DFT results

Compound  System  Functional  Isotropic ¹⁴N hyperfine coupling a [MHz]  Axial ¹⁴N hyperfine coupling b (A∥ = a + 2b) [MHz]  Quadrupole coupling eQVzz/h of ¹⁴N [MHz]  Net spin on the atom (in its Voronoi cell) [electrons]
β-Si3N4  C–C defect pair (C_Si–C_N), charge +2, spin 1/2, on the N site with 3 Si at a mean 1.73 Å, about Cs symmetry, nucleus: N with 1 C at 1.44 Å and 2 Si at 1.74 Å, 1.44 Å from the atom with the most spin  PBEsol on HSE06 geometries  -5.70  2.35  -3.66  0.044